Simulation summary

TM gives the (0001) surface of Ta2W in P-3m1 (8.5 Å film) a workfunction of 3.88 eV.